{"formula": "Th₂SrBaRb₂Cs₂O₈", "sg": "C2/m", "xc": "DFT (r2SCAN)", "magnetization M [μB/atom]": 0.0}
{"formula": "NbZr₂SrTe₂", "sg": "P4/mmm", "xc": "r2SCAN+rVV10", "magnetization M [μB/atom]": 0.0}
{"formula": "LiCa4AgAs2Se2", "sg": "Pmmn", "xc": "hybrid DFT (HSE06)", "magnetization M [μB/atom]": 0.0}
{"formula": "Li2LuYO4", "sg": "I-4m2", "xc": "PBE0", "magnetization M [μB/atom]": 0.0}